| compound | symmetry | case | method | remark | result |
|---|---|---|---|---|---|
| a-In–Ga–Zn–O with cation ratio In:Ga:Zn = 2:1:2 | - | O atom (bonded to 1 Ga and 2 Zn; 3.06 Å from the defect) at interstitial H (charge -1; as a hydroxyl; nearest metals Ga at 2.3 Å, Zn at 2.4 Å, In at 2.9 Å, Zn at 3.1 Å and In at 3.3 Å) | r2SCAN | such values missed their lab check; a learned potential made the glass; the structure isn't a minimum in HSE06; metals trap two of the electrons, and in HSE06 such forms are almost never as stable as charge +1; includes a lasting rearrangement of the glass | oxygen-17 quadrupolar coupling C_Q 3.98 MHz; asymmetry parameter η of the electric field gradient tensor 0.50 |
| the gas-phase protolysis ScBr3 + CH3CH2OH → Sc(CH3CH2O)Br2 + HBr | - | - | PW6B95-D3(BJ)//ωB97X-D3(BJ) | the same calculation in ωB97M-V missed its lab check on transition metals' reaction enthalpies | heat of reaction ΔH at 298 K 8.2 kJ/mol |
| transition state of the gas-phase ligand exchange Ru(C2H5)Cp(CO)2 + BCl3 → RuCpCl(CO)2 + BCl2CH2CH3 | - | singlet-state reaction | ωB97X-D3(BJ) | - | Ru-C distance (breaking bond) 3.08 Å; Mayer bond order of the breaking Ru–C bond 0.11; B-Cl distance (breaking bond) 1.92 Å; Mayer bond order of the breaking B–Cl bond 0.87; forming Ru–Cl bond length 3.04 Å; Ru–Cl Mayer bond order (forming bond) 0.25 |
| NH2/NH-terminated β-Si3N4(0001) (6.0 NH2/nm², 6.0 NH/nm²) | - | etch step (*N)2(*NH)SiBr + HCl(g) → (*N)2SiBrCl···*NH2 (HCl adding across the Si-N back bond (to *NH)), 1.50 nm² slab model | HSE06-D3(BJ)//r2SCAN+rVV10 | - | calculated initial thin-slab band gap including surface states 4.42 eV; pre-reaction highest occupied energy level of the slab with respect to vacuum -5.16 eV; position of the slab's lowest empty level prior to reaction, with the vacuum level set to zero -0.74 eV |
| surface reaction CH3CH(CH3)OH_ads → CH3CH(CH2)OH_ads + H_ads on Ir(111) with 2.9 × 10¹⁴ cm⁻² of preadsorbed PF3 | - | lateral cell area: 1.03 nm² | RPBE//rev-vdW-DF2 | any barrier to entering the layer is left out | apparent activation energy relative to the gas-phase reactant 1.17 eV |
| gas-phase proton-transfer reaction InCl3 + PH3 → In(PH2)Cl2 + HCl | - | - | ωB97M-V//ωB97X-D3(BJ) | - | heat of reaction ΔH at 298 K 37.6 kJ/mol; Δ_rG(100 °C, 1 bar) 33.7 kJ/mol; Δ_rG(200 °C, 1 bar) 32.6 kJ/mol; Δ_rG(300 °C, 1 bar) 31.4 kJ/mol; Δ_rG(400 °C, 1 bar) 30.1 kJ/mol |
| amorphous HfO2 slab, bare before 7.5 HBr per nm² were added | - | recoil ejection of Br from the surface, kick along the outward normal to the Br atom, which has no covalent bonds to the surface and lies 2.23 Å below the highest atom, 1.19 nm² cell at 0 K | r2SCAN+rVV10 on r2SCAN geometries | not checked against measurements; it's an ion on the surface but leaves neutral, so this includes moving an electron; a learned potential made the glass | single-point removal energy of neutral Br with no geometry optimization 5.19 eV |
| clean Ta(110) | - | ordered monolayer of the phosphonic acid C18H39O3P (R-PO(OH)2 → RPO3* + H2, R = octadecyl) | rev-vdW-DF2 | not checked against measurements; a small difference, which magnifies errors | ΔE_rxn per additional molecule for a coverage change from 3.72 to 4.35 nm⁻² (exothermic if negative) -3.4 eV; ΔE_rxn per additional molecule for a coverage change from 4.35 to 5.21 nm⁻² (exothermic if negative) -3.9 eV |
| amorphous Ga2O3 | - | O atom (bonded to 4 Ga; 3.88 Å from the defect) at interstitial H (charge -1; as a hydroxyl; nearest metals Ga at 2.4 Å, Ga at 2.6 Å, Ga at 2.8 Å, Ga at 2.8 Å and Ga at 2.9 Å) | HSE06 on r2SCAN geometries | such values missed their lab check; a learned potential made the glass; metals trap two of the electrons | oxygen-17 quadrupolar coupling C_Q 3.05 MHz |
| N2H4* → 2 NH2* on (CH3)3CN-precovered Mo(110) (2.9 (CH3)3CN/nm²) | - | lateral cell area: 1.75 nm² | r2SCAN+rVV10//rev-vdW-DF2 | the same calculation in rev-vdW-DF2 missed its lab check on clean surfaces' barriers; any barrier to entering the layer is left out | apparent activation energy relative to the gas-phase reactant -0.85 eV |
| gas-phase dissociation ScH(OiPr)2 → ScH(OiPr) + OiPr | - | - | B2GP-PLYP-D3(BJ)//ωB97X-D3(BJ) | not checked against measurements | BDE at 0 K 5.25 eV |
| amorphous indium-gallium oxide (2:1 In:Ga) | - | In atom (neighbours O at 2.11, 2.11, 2.15, 2.21 and 2.55 Å; H at 1.79 Å; nearest metal Ga at 3.10 Å; 1.79 Å from the defect) at interstitial H (charge -1; as H on metal; nearest metals In at 1.8 Å, In at 1.8 Å, Ga at 3.0 Å, Ga at 3.1 Å and In at 3.3 Å) | r2SCAN ΔSCF | not checked against measurements; a learned potential made the glass; usually not the lowest form at this charge; without the cell's charged background, about 0.2 eV higher per unit of positive charge | E_B(In 3d) − ⟨E_B(In 3d, defect-free film)⟩ -0.26 eV |
| cubic HfC | Fm-3m | migration of the tungsten interstitial | HSE06 on r2SCAN geometries | not checked against measurements; a hybrid on so coarse a k-mesh is unreliable in a metal | migration barrier in all three dimensions 1.75 eV |
| C1 (CaF2-type) NiSi2 with Mn substituted on Ni sites at the Σ11 (113)[1-10] symmetric tilt grain boundary | - | solute on the Ni site 1.9 Å away from the interface plane, boundary area of 0.72 nm² per solute atom | r2SCAN | not checked against measurements | energy change on moving the solute from a substitutional site in bulk NiSi2 to the segregation site 1.06 eV |
| zinc-blende GaP | F-43m | Mg on Ga's site next to interstitial H, charge -1, spin 1/2, about Cs symmetry, nucleus: Ga with 4 P at 2.34 to 2.37 Å and 1 H at 2.61 Å, 3.88 Å from the atom with the most spin, mean of 2 alike | PBEsol on HSE06 geometries | this charge is never the stable one; the isotropic part lacks core polarization | gallium-69 contact hyperfine constant 138 MHz; ⁶⁹Ga anisotropic hyperfine parameter b (A∥ = a + 2b) 1.16 MHz |
| Mo in place of an interfacial Ni atom in the NiAl(110)/Ru(0001) coincidence cell | - | 0.93 nm² of interface per solute atom, supercell with 8:15 surface cells, rotation angle 30°, in-plane strains in Ru of -0.2% and -2.2% | RPBE | the same calculation in r2SCAN missed its lab check; an idealized interface, with no sites tried inside the Ru; the conductor would break within itself first | effect of solute on work of separation, per solute atom, Rice-Wang (positive = cohesion-enhancing, negative = embrittling), NiAl-side fracture surface carrying the solute 0.62 eV |
| SiO2/Si3N4 | - | interstitial Si (charge +2; 6.8 Å into the amorphous Si3N4 from the interface; nearest its centre are Si at 0.0 Å, N at 1.7 Å and N at 1.7 Å) in a stack | PBEsol on HSE06 geometries | atoms' shifts narrowly missed their lab check; one small model of the interface; includes a wider rearrangement of the stack; a bond of the stack has broken | defect-induced initial-state ΔE_B(Si 2p) for one atom at a distance of 3.2 Å from the defect center 1.03 eV; initial-state N 1s BE shift due to the defect for the atom with the lower of 2 distinct values 3.2 Å from its center 0.00 eV; defect-induced N 1s core-level binding energy shift (initial-state approximation, single atom at 3.2 Å from the defect centre, higher-valued of 2 groups there) 0.15 eV |
| clean (11-20) face of InN | - | reaction Al(CH3)3(g) → Al(CH3)2* + CH3* (dissociative adsorption; Al(CH3)2 goes to the N atom and CH3 to the In atom) at two bonded surface atoms (bare In and bare N), lateral cell area of 1.40 nm² | RPBE//r2SCAN+rVV10 | not checked against measurements | E_ads of the unreacted molecule (negative = bound) -1.19 eV; energy change on going from the separated reactants to the product -1.17 eV |
| CuAu-ordered Ga0.5Al0.5As | - | Rh_Al, atomically ordered alloy | r2SCAN with HSE06 band edges | such peaks were too low in GaN | emission peak energy for radiative hole capture in charge state -1 0.85 eV |
| RuAl film grown by thermal ALD from sequential RuF5 and Al(CH3)3 exposures, in that order, on Al/Ru-terminated RuAl(110) | - | doses: 10 Pa for 2 s then 100 Pa for 10 s, with 5 s purges | a mean-field microkinetic model on rev-vdW-DF2 (worse than guessing on published processes) | this model missed its lab check; saturation is unsure, as dense layers rebuild the surface; no growth of RuAl, with solid C favoured; that may be false, as this functional puts deposition too far uphill | net growth per cycle of aluminum at a deposition temperature of 400 °C 0.00 atoms/nm²; net growth per cycle of ruthenium at a deposition temperature of 400 °C 0.00 atoms/nm² |
| hexagonal MoP | P-6m2 | freestanding 1.13 nm (11-20) film, 7 atomic planes, ordered array of 5.6 N adatoms per nm² on the upper surface, at 300 K, current flow in the [1-100] direction | RPBE on rescaled r2SCAN geometries | not checked against measurements; functionals differ widely on its moments | ballistic-limit G/W 4.19 G₀/nm; area-normalized ballistic conductance 0.285 ×10¹⁵ S/m²; conductance per unit cross section relative to bulk in the ballistic limit 0.477; bulk-normalized conductivity (CRTA, same τ as bulk) 0.149 |
| unpassivated GaAs(110) surface | - | etch step (*AsH)(*F)GaF2 → the surface without it + GaF3(g) (GaF3 leaving; once the site has reacted with 3 HF), 1.35 nm² slab model | HSE06-D3(BJ)//r2SCAN+rVV10 | not checked against measurements; it's only for a move to another site | reaction energy to the pre-desorption adsorbed state 0.04 eV |
| borophosphosilicate glass with three B and two P to 14 Si (modelled as Si28B6P4O75) | - | reaction P-O + HBr → P-Br + H-O of one molecule with one P-O bond, at one 1.56 Å bond picked for a low transition state, with the attacked P bonded to 4 O, and the leaving O to 1 B and 1 P at an angle of 110° to the bond | r2SCAN+rVV10 | not checked against measurements; the glass is a bond-switching model; other bonds change too; the molecule is no longer intact at the start; includes a lasting rearrangement of the glass | energy of the pre-reaction complex relative to the gas-phase molecule and the bare glass -0.38 eV |
| cubic InAs | F-43m | uniaxial tension along [100] superimposed on a constant hydrostatic tensile stress of 2 GPa, other stress components relaxed, stress and strain relative to the hydrostatic state | HSE06 on r2SCAN geometries | not checked against measurements; a rough estimate, from a coarse k-mesh | ideal strength in tension, estimated at the strain where the r2SCAN stress peaks 14.6 GPa |